Simulation summary

Ga5RuO4 (P-42m) / r2SCAN / ΔH_f: -1.21 eV per atom
La₂Ni₁₇(101̄1) (R3̄m) / r2SCAN / surface formation energy: 1.77 J/m^2
Mn2FeB2 (P4/mbm) / r2SCAN / largest local moment: 2.37 μB / magnetic polarization J: 1.71 T / magnitude of the spin polarization at the Fermi level: 43 % / magnetic energy difference ΔE = E_other − E_FM (lowest-energy other order): 50 meV per magnetic atom
MoCrRh6 (P-6m2) / r2SCAN+rVV10 / density: 11.64 g/cm³ / decomposition energy (negative if stable): 13 meV per atom / crystal binding energy relative to isolated atoms: 5.78 eV per atom / DOS at E_F: 0.84 per eV per atom
SrAs3 (C2/m) / r2SCAN+rVV10 / mean atomic volume: 25.0 Å3/atom
Si3P2H6 (I213) / GLLB-SC / calculated E_g (GLLB-SC): 6.55 eV
Y2S3 (P-4m2) / r2SCAN+rVV10 / density: 4.10 g/cm³ / crystal binding energy relative to isolated atoms: 5.97 eV per atom; vs experiment: Y2S3 (P21/m): cohesive energy = 5.91 eV per atom (heats of formation); Y2S3 (monoclinic, P21/m): density = 3.87 g/cm³ (theoretical density)
Ba2Mn3CuSb3Te (P4/nmm) / r2SCAN / total magnetic moment per atom: 0.00 μB per atom
BaGa₂MoS₆ (P1) / r2SCAN / density: 3.81 g/cm³ / decomposition energy (negative if stable): 49 meV per atom / crystal binding energy relative to isolated atoms: 4.33 eV per atom / DOS at E_F: 0.12 per eV per atom
YMoO₃ (R3c) / r2SCAN+U / modulus of rigidity: 61 GPa / tensile modulus: 163 GPa
Ga₂SiS₅ (I4̄2d) / r2SCAN+rVV10 / density: 3.22 g/cm³ / decomposition energy (negative if stable): 18 meV per atom / crystal binding energy relative to isolated atoms: 4.06 eV per atom
Co₆B (Pmmn) / r2SCAN / ΔH_f: -0.05 eV per atom
SrTe (I4̄3m) / r2SCAN+rVV10 / mean atomic volume: 33.6 Å3/atom
Ge₃N₄ (P3̄m1) / HSE06 / calculated direct band gap: 3.69 eV
LiTl2CuSiTe4 (Ima2) / r2SCAN+rVV10 / density: 6.44 g/cm³ / decomposition energy (negative if stable): 32 meV per atom / crystal binding energy relative to isolated atoms: 3.15 eV per atom
Cd2OTe (I-42d) / r2SCAN / density: 6.43 g/cm³ / decomposition energy (negative if stable): 125 meV per atom / crystal binding energy relative to isolated atoms: 2.60 eV per atom
Ca2TiReO6 (P21/c), (010) surface / r2SCAN / surface formation energy: 1.50 J/m^2
TiMnCo₄Ge₂ (R3̄m) / r2SCAN / modulus of rigidity: 102 GPa / tensile modulus: 262 GPa
Cu₄Si₃ (I4̄m2) / r2SCAN / density: 5.69 g/cm³ / decomposition energy (negative if stable): 61 meV per atom / crystal binding energy relative to isolated atoms: 4.22 eV per atom / DOS at E_F: 0.21 per eV per atom
CaScSbS (P4/nmm) / r2SCAN / density: 4.08 g/cm³ / decomposition energy (negative if stable): 46 meV per atom / crystal binding energy relative to isolated atoms: 4.64 eV per atom / DOS at E_F: 0.07 per eV per atom
FeGeSi(110) (Cmce), ISPIN = 1 / r2SCAN / work function: 4.95 eV
Ba₂NiPdO₅ (P1̄) / r2SCAN+U (remark: the magnetic order is undecided) / largest local moment: 0.80 μB / magnetic polarization J: 0.02 T / magnetic energy difference ΔE = E_other − E_FM (lowest-energy other order): 0.0 meV per magnetic atom
Cu₁₂Fe₁₇RuO₄₀ (C2/m) / r2SCAN / largest local moment: 3.77 μB / magnetic polarization J: 0.00 T / magnetic energy difference ΔE = E_other − E_FM (lowest-energy other order): -250 meV per magnetic atom
MgTaN2 (R-3m) / r2SCAN / density: 9.34 g/cm³ / decomposition energy (negative if stable): 95 meV per atom / crystal binding energy relative to isolated atoms: 6.08 eV per atom / DOS at E_F: 0.25 per eV per atom
InHfPSe₆ (C2/m) / r2SCAN+rVV10 / mean atomic volume: 26.4 Å3/atom
Sb₂As₂Se₃(0001) (R3̄m) / r2SCAN+rVV10 / surface formation energy: 0.20 J/m^2
ScNi₂Si₂ (I4/mmm) / r2SCAN / modulus of rigidity: 68 GPa / tensile modulus: 178 GPa
Na₄WO₅ (P2₁/c) / r2SCAN / K_0: 66 GPa
Ta₂Mn (I4/mmm) / r2SCAN / calculated band gap E_g: 0.00 eV
Co₂NbTe₆ (P3̄m1) / r2SCAN+rVV10 / mean atomic volume: 24.0 Å3/atom
ZrWS5 (P21/m) / r2SCAN+rVV10 / density: 5.01 g/cm³ / crystal binding energy relative to isolated atoms: 5.33 eV per atom / DOS at E_F: 0.104 per eV per atom
Fe₄CoB₃(103) (I4/mcm) / PBEsol / surface formation energy: 3.15 J/m^2